When the yttrium zinc germanide Y2ZnGe [C2/m, No. 12] is calculated with PET-OMat-S (machine-learned potential), the cell volume per atom is 22.5 Å^3/atom.
We ran MACE-MPA-0 (machine-learned potential) on Co2Cu5 intermetallic [I4/mmm, No. 139] and found that its cell volume per atom is 11.8 Å^3/atom.
We ran HISS on Ti2InAl [P4/mmm] and found that its cell volume per atom is 17.3 Å^3/atom.
We ran GGA-PBEsol on SrCaYAgSe4 [P2/m, No. 10] and found that its cell volume per atom is 25.4 Å^3/atom.